Sn2GeSe6 [No. 12], (001) plane strained biaxially by -2.4%
functional: PBE+D3(BJ)
remark: doubtful: the gap is so narrow that the bands may be crossed or inverted
calculated direct band gap: 0.245 eV

Ti6NbN7 [No. 166], P = 9 GPa
functional: r2SCAN
mean density of states in a window of roughly ±0.4 eV centred on EF: 0.399 states/eV per atom

In2Al2PSb3 [No. 156], lattice fixed to that of In2Ga2PSb3
functional: PBEsol
mean distance to the closest neighbouring atom: 2.594 Å
mean distance between the aluminum site and the 4 closest atoms: 2.625 Å

KCaCO3F [No. 187]
functional: PBE
remark: doubtful
directionally averaged hole effective mass (harmonic mean): 1.593 m0